First-principles data

formula	space group	functional	lowest ω_opt(Γ) (< 0 if imaginary) [1/cm]
AlIn2GaO6	R3	MACE-MPA-0+D3(BJ) (machine-learned potential)	134.7